Compound & Space group & Method & Result \\
\hline
RbAcMo2O8 & I-4 & DFT (PBEsol) & volume 15.8 Å³ per atom \\
K2SiTe3 & C2/m & r2SCAN meta-GGA & density 3.45 g/cm³; energy above competing phases 18 meV/atom; cohesive energy 2.98 eV/atom \\